SevenNet-0 (machine-learned potential) run on tetragonal ZnCdS2 [P4/mmm, tetragonal] (remark: doubtful: the cell and its end members may not have kept one structure) finished: energy of mixing from CdS and ZnS in the Fm-3m structure = 40.55 meV/atom